Relaxed structures from a DFT study of an In vacancy near the interface of Al2O3 on In-terminated InP(001)

They can include metastable forms and reference structures, such as a clean host or a free molecule. Learned potentials proposed many of the starting structures, and made any amorphous part.

A periodic cell (Al58H2In55O98P48, charge -1), relaxed in r2SCAN:
261
Lattice="11.8136 0 0 0 11.8136 0 0.3338 0.4991 31.6408" pbc="T T T"
In 0.362 0.104 0.048
O 7.545 10.597 0.005
In 6.447 5.575 0.058
In 8.986 3.008 0.25
In 2.698 3.188 0.227
In 11.574 6.166 0.19
In 5.947 0.047 0.34
In 8.798 9.098 0.671
In 2.866 9.113 0.98
P 4.458 4.641 1.541
P 7.356 1.687 1.692
P 10.489 10.658 1.746
P 1.446 1.63 1.811
P 10.28 4.598 1.751
P 1.359 7.375 1.835
P 7.269 7.389 1.754
P 4.494 10.637 2.031
In 8.891 0.184 3.186
In 11.764 3.108 3.23
In 5.833 3.175 3.159
In 3.032 6.008 3.218
In 8.792 6.03 3.273
In 5.914 8.93 3.317
In 11.746 9.046 3.252
In 2.88 0.258 3.397
P 10.287 1.662 4.739
P 1.497 4.555 4.686
P 7.316 4.558 4.739
P 10.303 7.516 4.716
P 7.427 10.475 4.685
P 4.452 1.701 4.755
P 4.38 7.523 4.771
P 1.442 10.473 4.769
In 5.911 0.129 6.176
In 11.756 0.157 6.217
In 2.928 3.115 6.246
In 8.8 3.092 6.231
In 11.819 6.04 6.174
In 5.88 6.05 6.241
In 8.845 8.99 6.222
In 2.915 9.015 6.255
P 1.442 1.621 7.696
P 7.345 1.595 7.702
P 4.401 4.585 7.716
P 10.323 4.565 7.66
P 1.441 7.518 7.695
P 7.364 7.521 7.715
P 4.421 10.494 7.689
P 10.293 10.482 7.695
In 2.923 0.144 9.186
In 5.873 3.089 9.184
In 11.76 3.084 9.191
In 8.849 6.005 9.18
In 2.925 6.057 9.191
In 5.88 9.012 9.198
In 11.763 8.994 9.168
In 8.803 11.924 9.203
P 1.425 4.591 10.645
P 10.322 7.485 10.64
P 1.406 10.488 10.631
P 4.393 1.634 10.662
P 10.274 1.599 10.662
P 7.379 4.519 10.669
P 4.419 7.505 10.663
P 7.343 10.462 10.704
In 2.889 3.115 12.121
In 8.813 8.894 12.14
In 2.89 8.994 12.079
In 8.795 3.01 12.217
In 11.789 6.044 12.182
In 5.949 6.053 12.155
In 11.714 11.916 12.167
In 5.874 11.999 12.18
P 4.35 10.463 13.507
P 1.33 1.703 13.564
P 4.437 4.558 13.577
P 10.279 4.554 13.624
P 1.451 7.56 13.634
P 10.267 10.36 13.608
P 7.372 7.485 13.703
P 7.415 1.498 13.784
In 2.822 11.945 14.853
In 3.072 6.158 15.023
In 5.893 3.104 15.092
In 6.2 9.466 15.063
In 11.642 3.07 15.182
In 8.893 5.999 15.193
In 11.668 8.894 15.179
In 8.638 11.397 15.323
P 4.349 1.481 16.377
P 1.501 4.669 16.406
P 4.62 7.749 16.361
P 1.275 10.675 16.404
P 10.22 1.422 16.609
P 7.305 4.57 16.73
P 10.315 7.401 16.824
In 2.919 9.147 17.516
In 8.863 9.561 17.529
In 2.936 3.048 17.618
In 8.241 2.439 17.853
In 6.313 6.682 17.923
P 5.283 12.081 18.113
In 0.265 0.449 18.207
O 6.651 0.994 18.211
In 0.409 6.127 18.157
O 1.462 7.878 18.399
O 7.273 8.417 18.478
O 1.447 2.095 18.778
O 4.438 3.381 19.062
O 2.501 10.159 19.345
O 4.385 0.643 19.511
O 8.51 10.454 19.507
H 8.69 2.101 19.558
O 3.481 6.079 19.64
O 0.669 4.752 19.846
Al 1.155 8.826 19.835
Al 4.687 4.894 19.906
O 6.151 5.928 19.924
Al 7.049 9.419 19.951
O 11.278 9.418 20.001
Al 1.101 3.052 20.206
O 5.413 9.95 20.189
O 11.527 11.869 20.172
Al 3.883 10.729 20.318
Al 10.061 10.775 20.369
Al 4.506 2.312 20.59
O 11.889 7.223 20.77
O 6.399 2.269 20.923
O 11.408 2.604 21.008
Al 8.078 1.556 21.101
Al 3.177 6.902 21.105
O 2.346 8.41 21.141
O 2.615 3.028 21.161
Al 0.51 5.672 21.34
O 9.572 0.579 21.436
O 7.275 8.264 21.374
O 4.839 4.044 21.489
Al 6.257 6.794 21.504
Al 10.934 8.511 21.589
Al 11.378 0.925 21.823
O 8.577 3.204 21.816
O 9.562 9.787 21.789
O 3.121 10.758 22.005
O 4.336 1.208 22.11
Al 6.704 3.739 22.065
O 2.184 5.727 22.08
O 4.606 6.99 22.146
O 7.336 12.011 22.119
Al 10.312 3.404 22.173
O 10.986 5.04 22.358
O 1.242 1.019 22.529
Al 3.088 4.146 22.529
O 6.958 5.494 22.514
O 9.854 7.513 22.673
Al 8.437 8.663 22.738
O 0.351 9.228 22.695
Al 2.168 9.343 22.656
Al 5.95 1.049 22.759
Al 2.882 0.489 22.874
Al 8.987 11.502 23.035
O 10.859 11.606 23.372
O 10.998 2.393 23.452
O 6.456 2.672 23.469
Al 10.3 6.124 23.639
O 1.622 3.808 23.73
O 4.183 4.818 23.79
O 2.899 8.166 23.81
Al 3.836 6.629 23.903
Al 1.045 2.128 23.954
O 8.481 10.034 23.972
O 8.781 1.16 24.141
O 7.583 7.731 24.067
Al 11.807 10.327 24.061
Al 7.353 6.005 24.187
O 1.796 10.384 24.325
O 2.857 1.373 24.432
O 9.009 5.209 24.412
O 6.088 0.461 24.515
O 11.764 6.441 24.594
Al 7.27 1.786 24.75
Al 1.196 5.149 24.866
O 5.252 6.823 24.947
Al 10.296 1.602 25.042
Al 2.423 9.024 25.288
O 0.281 1.455 25.402
Al 5.033 4.784 25.366
O 6.814 4.801 25.364
O 2.659 5.946 25.389
Al 8.161 8.96 25.369
O 10.997 9.578 25.438
O 6.335 9.587 25.655
O 9.459 7.579 25.784
O 10.187 3.291 25.944
Al 8.523 4.112 25.87
Al 11.404 7.808 25.909
Al 3.673 1.544 26.004
Al 5.999 11.283 25.98
O 4.577 3.134 26.08
Al 5.408 8.163 26.115
O 7.753 2.505 26.238
O 1.026 4.324 26.445
O 1.28 8.34 26.413
O 3.755 8.811 26.403
O 9.723 0.44 26.455
O 4.511 11.92 26.668
Al 10.286 10.512 26.919
Al 0.737 1.012 27.011
O 8.623 9.685 26.979
Al 2.651 5.14 27.123
O 4.548 5.442 27.076
Al 11.392 3.596 27.218
O 11.169 6.53 27.191
Al 9.412 6.589 27.239
O 12.075 11.201 27.245
O 2.371 1.554 27.252
O 6.618 7.524 27.33
O 6.865 12.077 27.336
O 8.708 5 27.425
Al 8.392 1.213 27.531
Al 4.836 3.741 27.848
Al 2.643 8.153 27.795
O 11.489 2.005 28.041
O 2.014 6.469 28.122
Al 5.615 6.366 28.338
O 3.09 3.875 28.359
Al 7.844 8.746 28.351
O 10.91 9.362 28.399
Al 5.333 0.492 28.455
O 4.861 2.17 28.547
Al 0.361 6.122 28.547
O 6.248 4.628 28.613
O 4.256 7.693 28.573
O 8.746 2.607 28.714
O 8.973 7.366 28.708
O 11.667 4.44 28.802
Al 0.417 10.414 28.793
Al 3.042 2.022 28.9
Al 7.969 4.182 28.9
O 2.029 9.587 28.858
O 6.452 9.714 28.994
O 9.059 12.002 28.982
O 3.662 12.02 29.264
Al 10.432 1.277 29.358
Al 10.189 8.31 29.71
Al 5.285 8.598 29.694
O 11.647 7.113 29.815
O 8.734 9.456 29.862
Al 7.785 10.997 29.856
O 11.659 11.757 29.862
O 6.368 12.17 29.92
O 6.132 7.055 30.008
Al 3.047 10.581 29.957
O 1.717 2.187 30.102
Al 0.497 3.466 30.161
O 8.137 4.728 30.621
O 10.845 2.47 30.724
O 4.215 9.481 30.722
H 4.248 2.874 30.886
O 1.232 4.699 31.2
O 2.071 10.879 31.378
O 10.432 8.25 31.494

A periodic cell (Al58H2In55O98P48, charge -1), relaxed in r2SCAN:
261
Lattice="11.8136 0 0 0 11.8136 0 0.3338 0.4991 31.6408" pbc="T T T"
In 0.355 0.12 0.037
O 7.567 10.633 -0.002
In 6.448 5.586 0.062
In 2.703 3.21 0.229
In 11.573 6.188 0.183
In 5.958 0.066 0.34
In 8.99 3.022 0.251
In 8.809 9.128 0.676
In 2.87 9.131 0.993
P 4.473 4.649 1.545
P 7.371 1.699 1.695
P 10.297 4.609 1.743
P 7.289 7.403 1.746
P 1.462 1.639 1.804
P 1.372 7.379 1.83
P 10.506 10.676 1.751
P 4.515 10.645 2.027
In 8.915 0.203 3.19
In 11.793 3.124 3.222
In 5.858 3.19 3.16
In 3.055 6.022 3.216
In 11.77 9.058 3.246
In 8.818 6.047 3.265
In 5.941 8.942 3.314
In 2.909 0.276 3.389
P 4.49 1.706 4.75
P 10.325 1.675 4.734
P 1.533 4.56 4.681
P 7.353 4.569 4.73
P 10.338 7.522 4.709
P 7.462 10.481 4.681
P 4.415 7.53 4.764
P 1.48 10.48 4.753
In 5.958 0.142 6.172
In 11.805 0.167 6.203
In 2.975 3.125 6.239
In 8.847 3.112 6.223
In 5.923 6.061 6.233
In 11.862 6.052 6.164
In 2.957 9.029 6.245
In 8.889 9.002 6.215
P 1.5 1.62 7.683
P 7.408 1.604 7.69
P 4.457 4.587 7.707
P 10.378 4.574 7.652
P 1.494 7.522 7.681
P 7.417 7.525 7.701
P 4.47 10.501 7.674
P 10.355 10.484 7.68
In 2.984 0.15 9.18
In 5.938 3.095 9.173
In 11.827 3.09 9.171
In 8.911 6.02 9.171
In 2.984 6.065 9.175
In 5.937 9.021 9.176
In 11.825 8.999 9.16
In 8.886 11.942 9.185
P 4.466 1.633 10.648
P 1.49 4.592 10.625
P 4.482 7.512 10.639
P 10.386 7.496 10.636
P 1.479 10.479 10.625
P 10.381 1.589 10.655
P 7.458 4.518 10.652
P 7.416 10.476 10.659
In 2.963 3.121 12.099
In 6.021 6.062 12.116
In 8.882 8.938 12.113
In 2.963 8.989 12.079
In 8.896 3.007 12.186
In 11.857 6.04 12.163
In 11.824 11.912 12.182
In 5.966 11.998 12.153
P 4.516 4.567 13.53
P 4.461 10.446 13.481
P 1.494 1.656 13.579
P 10.379 4.532 13.614
P 7.434 7.518 13.646
P 1.515 7.55 13.625
P 10.322 10.394 13.613
P 7.516 1.497 13.737
In 3.077 11.977 14.92
In 5.953 3.07 15.024
In 3.144 6.131 14.993
In 11.773 3.02 15.139
In 8.954 6.039 15.097
In 11.729 8.908 15.145
In 6.267 9.444 15.071
In 8.707 11.449 15.351
P 1.36 10.711 16.348
P 1.688 4.519 16.378
P 4.625 7.74 16.375
P 4.764 1.354 16.466
P 10.324 1.458 16.641
P 7.351 4.628 16.573
P 10.385 7.376 16.766
In 2.833 9.063 17.494
In 8.891 9.523 17.533
In 3.133 2.836 17.578
In 8.843 3.052 17.904
In 6.346 6.617 17.877
In 0.478 5.987 18.007
In 0.349 0.392 18.228
O 1.403 7.788 18.399
O 7.281 8.358 18.432
P 6.106 0.501 18.699
O 1.547 2.046 18.784
O 7.42 1.374 19.096
O 4.428 3.449 19.109
O 2.321 10.09 19.332
H 9.372 3.783 19.371
O 8.41 10.384 19.517
O 4.892 0.891 19.577
O 3.439 6.156 19.681
O 0.668 4.76 19.82
Al 1.018 8.722 19.824
Al 4.64 4.962 19.926
O 6.119 5.962 19.928
Al 6.953 9.329 19.895
O 11.138 9.339 19.957
O 5.225 9.666 20.108
Al 1.124 3.05 20.166
O 11.5 11.787 20.166
Al 9.971 10.76 20.336
Al 3.598 9.985 20.552
Al 4.487 2.415 20.67
O 12.013 7.304 20.872
Al 7.935 1.522 20.968
O 11.424 2.572 20.954
O 6.305 2.354 21.137
O 2.59 3.051 21.18
Al 3.163 6.898 21.182
O 2.486 8.519 21.157
O 9.49 0.604 21.315
Al 0.503 5.672 21.315
O 7.227 8.273 21.377
O 4.76 4.152 21.532
Al 6.218 6.802 21.523
Al 10.874 8.533 21.598
O 8.55 3.172 21.711
Al 11.341 0.898 21.77
O 9.513 9.816 21.8
Al 10.287 3.381 22.079
Al 6.744 3.783 22.146
O 2.148 5.744 22.114
O 3.096 10.704 22.134
O 7.257 12.028 22.093
O 4.277 1.275 22.154
O 4.584 7.012 22.214
O 10.942 5.041 22.285
O 1.203 0.994 22.513
O 6.952 5.531 22.545
Al 3.07 4.165 22.554
O 9.806 7.514 22.647
Al 8.385 8.688 22.736
O 0.294 9.271 22.676
Al 5.92 1.159 22.753
Al 2.078 9.352 22.781
Al 2.859 0.511 22.859
Al 8.908 11.534 22.985
O 10.787 11.624 23.309
O 10.956 2.41 23.407
O 6.453 2.756 23.569
Al 10.266 6.104 23.592
O 1.583 3.812 23.734
O 4.142 4.826 23.849
Al 0.996 2.126 23.923
O 2.814 8.146 23.865
Al 3.791 6.629 23.983
O 8.422 10.069 23.965
O 8.737 1.178 24.116
O 7.551 7.763 24.073
Al 11.714 10.358 24.062
Al 7.325 6.045 24.225
O 2.798 1.361 24.436
O 8.977 5.223 24.404
O 1.69 10.352 24.388
O 6.05 0.492 24.509
O 11.71 6.437 24.576
Al 7.245 1.787 24.785
Al 1.148 5.149 24.874
Al 10.251 1.62 25.012
O 5.224 6.849 24.985
O 12.042 1.438 25.367
Al 5.027 4.752 25.393
O 6.801 4.839 25.405
O 2.599 5.962 25.415
Al 2.342 9.012 25.352
Al 8.117 8.991 25.372
O 10.924 9.58 25.429
O 6.285 9.6 25.667
O 9.401 7.588 25.809
O 10.163 3.301 25.925
Al 8.502 4.122 25.872
Al 11.334 7.804 25.915
Al 3.631 1.535 25.998
Al 5.959 11.301 25.966
O 4.559 3.112 26.094
Al 5.362 8.183 26.153
O 7.739 2.517 26.261
O 9.68 0.447 26.43
O 0.989 4.318 26.45
O 3.693 8.808 26.438
O 1.201 8.325 26.461
O 4.472 11.916 26.665
Al 10.235 10.524 26.925
Al 0.691 1.008 26.983
O 8.575 9.7 26.988
Al 2.612 5.13 27.132
O 4.513 5.425 27.085
O 2.326 1.543 27.242
Al 11.352 3.595 27.219
O 11.122 6.505 27.183
O 12.03 11.197 27.237
Al 9.367 6.585 27.254
O 6.581 7.529 27.349
O 6.83 12.091 27.325
O 8.686 4.988 27.439
Al 8.367 1.212 27.53
Al 2.596 8.136 27.834
Al 4.8 3.727 27.866
O 11.449 1.997 28.021
O 1.977 6.451 28.143
Al 5.586 6.355 28.348
O 3.05 3.857 28.357
Al 7.807 8.746 28.358
O 10.868 9.363 28.395
Al 5.304 0.482 28.456
Al 0.317 6.109 28.542
O 4.823 2.157 28.562
O 6.219 4.616 28.622
O 4.222 7.678 28.588
O 8.73 2.595 28.733
O 8.936 7.366 28.72
O 11.637 4.427 28.806
Al 0.377 10.414 28.788
Al 3.002 2 28.891
Al 7.944 4.171 28.91
O 1.984 9.578 28.878
O 6.416 9.716 28.998
O 9.045 11.987 28.959
O 3.63 12.002 29.254
Al 10.406 1.282 29.356
Al 10.158 8.315 29.712
Al 5.257 8.591 29.7
O 11.597 7.098 29.807
O 8.699 9.452 29.867
Al 7.77 11 29.854
O 11.633 11.757 29.859
O 6.351 12.169 29.918
O 6.107 7.051 30.014
Al 3.014 10.573 29.964
O 1.688 2.171 30.1
Al 0.488 3.467 30.165
O 8.126 4.729 30.623
O 10.835 2.47 30.724
O 4.185 9.473 30.723
H 4.235 2.906 30.868
O 1.231 4.703 31.193
O 2.061 10.889 31.394
O 10.45 8.294 31.489

A periodic cell (Al58H2In55O98P48, charge -2, net moment 1 μB), relaxed in r2SCAN:
261
Lattice="11.8136 0 0 0 11.8136 0 0.3338 0.4991 31.6408" pbc="T T T"
In 0.366 0.13 0.039
O 7.526 10.623 0.023
In 6.453 5.585 0.062
In 8.999 3.025 0.245
In 2.704 3.189 0.221
In 11.591 6.18 0.188
In 5.937 0.09 0.336
In 8.804 9.127 0.642
In 2.876 9.141 0.993
P 4.461 4.665 1.531
P 7.361 1.722 1.683
P 10.289 4.623 1.745
P 7.28 7.418 1.736
P 10.49 10.693 1.728
P 1.451 1.651 1.817
P 1.369 7.399 1.831
P 4.503 10.672 2.031
In 5.852 3.218 3.141
In 8.908 0.231 3.16
In 11.786 3.148 3.216
In 3.053 6.045 3.199
In 8.811 6.075 3.249
In 11.758 9.089 3.221
In 5.939 8.969 3.291
In 2.898 0.297 3.389
P 4.479 1.742 4.732
P 10.304 1.71 4.719
P 1.519 4.598 4.664
P 7.336 4.607 4.715
P 4.4 7.569 4.743
P 10.321 7.565 4.687
P 1.456 10.511 4.745
P 7.447 10.527 4.651
In 5.949 0.184 6.145
In 11.847 6.099 6.133
In 11.787 0.212 6.183
In 2.964 3.166 6.211
In 8.838 3.164 6.202
In 5.905 6.105 6.208
In 2.941 9.065 6.222
In 8.877 9.063 6.179
P 10.355 4.647 7.63
P 4.453 10.549 7.641
P 1.477 1.678 7.652
P 7.387 1.662 7.658
P 4.431 4.635 7.676
P 1.466 7.57 7.655
P 7.386 7.605 7.652
P 10.33 10.541 7.659
In 2.968 0.207 9.133
In 5.926 3.158 9.139
In 11.822 3.17 9.137
In 2.946 6.102 9.141
In 8.887 6.134 9.118
In 11.798 9.053 9.129
In 8.867 0.205 9.154
In 5.907 9.073 9.153
P 4.443 1.694 10.594
P 10.348 1.693 10.602
P 1.459 4.664 10.623
P 7.416 4.655 10.576
P 4.444 7.549 10.593
P 10.348 7.584 10.624
P 1.465 10.535 10.568
P 7.39 10.547 10.618
In 2.899 8.997 12.021
In 11.816 0.193 12.086
In 5.945 0.255 12.102
In 2.978 3.191 12.069
In 8.911 3.221 12.086
In 5.947 6.101 12.107
In 8.857 9.057 12.104
In 11.806 6.122 12.163
P 4.404 10.482 13.373
P 1.466 1.734 13.483
P 7.416 1.796 13.53
P 4.457 4.636 13.566
P 10.359 4.638 13.647
P 1.455 7.624 13.622
P 7.43 7.555 13.591
P 10.312 10.551 13.555
In 2.971 12.005 14.815
In 5.923 9.153 14.925
In 8.883 0.314 15.021
In 5.916 3.189 15.132
In 11.897 3.167 15.135
In 2.933 6.065 15.058
In 11.704 9.064 15.117
In 8.884 6.101 15.18
P 4.853 1.13 16.216
P 7.168 10.834 16.329
P 4.498 7.615 16.425
P 1.385 10.735 16.374
P 1.793 4.392 16.547
P 10.419 1.661 16.563
P 7.388 4.629 16.682
P 10.374 7.539 16.726
In 2.826 9.058 17.572
In 8.659 9.238 17.639
In 6.213 6.507 17.974
In 3.449 1.843 18.095
In 0.519 5.899 18.111
In 0.235 0.434 18.196
In 9.062 3.172 18.161
O 1.364 7.767 18.407
O 7.126 8.21 18.641
H 10.123 4.513 18.657
O 1.466 2.037 18.766
O 8.337 1.664 19.228
O 4.49 3.225 19.206
O 2.384 10.064 19.358
O 8.473 10.27 19.498
O 3.492 6.011 19.677
O 3.866 0.708 19.859
O 0.736 4.716 19.896
Al 1.062 8.694 19.875
Al 4.637 4.761 19.977
O 6.121 5.785 19.982
O 11.204 9.35 20.023
Al 6.906 9.38 20.001
O 5.289 9.99 20.081
O 11.482 11.805 20.127
Al 1.14 3.007 20.205
Al 3.751 10.79 20.311
Al 9.994 10.731 20.375
Al 4.395 2.202 20.806
O 11.861 7.19 20.834
Al 8.044 1.474 20.919
O 11.421 2.549 20.982
O 6.29 2.139 21.113
Al 3.17 6.844 21.136
O 2.582 2.996 21.249
O 2.308 8.332 21.157
Al 0.505 5.632 21.372
O 7.163 8.251 21.44
O 9.572 0.514 21.454
Al 6.221 6.719 21.531
O 4.789 4.007 21.603
Al 10.874 8.476 21.625
O 8.547 3.157 21.736
Al 11.362 0.87 21.803
O 9.513 9.746 21.818
O 3.065 10.699 22.042
Al 10.278 3.341 22.119
Al 6.717 3.674 22.103
O 2.17 5.696 22.136
O 7.344 11.931 22.119
O 4.583 6.949 22.191
O 10.956 4.985 22.349
O 4.306 1.198 22.381
O 1.21 0.962 22.558
Al 3.076 4.117 22.596
O 6.951 5.451 22.554
O 9.79 7.467 22.695
O 0.31 9.193 22.721
Al 2.131 9.289 22.654
Al 6.003 1.061 22.754
Al 8.377 8.643 22.769
Al 2.839 0.401 22.969
Al 8.949 11.487 23.038
O 10.968 2.377 23.443
O 10.827 11.587 23.421
O 6.497 2.69 23.559
Al 10.278 6.065 23.622
O 1.595 3.782 23.782
O 2.857 8.14 23.839
O 4.144 4.808 23.869
Al 3.8 6.611 23.94
Al 1.009 2.098 23.96
O 8.455 10.011 24.007
O 7.542 7.708 24.116
Al 11.777 10.305 24.078
O 8.764 1.136 24.173
Al 7.354 5.978 24.212
O 8.996 5.183 24.442
O 1.762 10.371 24.352
O 6.114 0.441 24.549
O 2.754 1.328 24.517
O 11.723 6.408 24.604
Al 7.269 1.761 24.802
Al 1.165 5.126 24.899
Al 10.277 1.577 25.032
O 5.198 6.817 25.004
Al 2.386 9.011 25.306
O 12.052 1.467 25.429
Al 5.025 4.781 25.408
O 6.803 4.818 25.429
O 2.61 5.943 25.442
Al 8.132 8.944 25.398
O 10.973 9.553 25.462
O 6.309 9.578 25.701
O 9.423 7.571 25.825
Al 8.505 4.096 25.898
Al 11.369 7.783 25.913
Al 3.637 1.538 26.027
O 10.16 3.272 25.967
Al 5.989 11.28 26
O 4.549 3.126 26.125
Al 5.374 8.161 26.146
O 7.734 2.494 26.297
O 1.247 8.32 26.436
O 3.718 8.817 26.43
O 9.705 0.426 26.49
O 0.998 4.315 26.49
O 4.502 11.928 26.697
Al 10.265 10.498 26.926
Al 0.713 1.003 27.02
O 8.601 9.677 27.013
O 4.522 5.429 27.121
Al 11.362 3.575 27.236
Al 2.624 5.13 27.151
O 11.142 6.514 27.206
O 2.344 1.543 27.291
Al 9.387 6.578 27.268
O 12.06 11.189 27.255
O 6.593 7.522 27.368
O 6.851 12.06 27.375
O 8.698 4.984 27.459
Al 8.379 1.198 27.557
Al 2.611 8.142 27.807
Al 4.811 3.732 27.883
O 11.479 1.994 28.074
O 1.993 6.458 28.16
O 3.063 3.865 28.402
Al 5.592 6.356 28.359
Al 7.824 8.736 28.373
O 10.887 9.36 28.424
Al 5.312 0.491 28.462
O 4.842 2.167 28.595
O 6.232 4.617 28.648
Al 0.337 6.103 28.553
O 4.231 7.692 28.59
O 8.954 7.36 28.74
O 8.75 2.595 28.765
O 11.636 4.427 28.826
Al 0.394 10.412 28.804
Al 3.023 2.006 28.919
Al 7.956 4.17 28.918
O 2.001 9.576 28.884
O 6.444 9.708 29.032
O 9.038 11.993 29.018
O 3.643 12.01 29.282
Al 10.407 1.278 29.377
Al 10.18 8.306 29.727
Al 5.263 8.593 29.706
O 11.614 7.088 29.823
O 8.72 9.448 29.909
Al 7.758 10.993 29.872
O 11.645 11.756 29.876
O 6.343 12.168 29.934
O 6.103 7.05 30.029
Al 3.024 10.572 29.967
O 1.718 2.183 30.145
Al 0.495 3.465 30.17
O 8.136 4.738 30.635
O 4.197 9.479 30.736
O 10.851 2.464 30.753
H 4.284 2.842 30.947
O 1.237 4.7 31.208
O 2.066 10.892 31.398
O 10.469 8.282 31.51
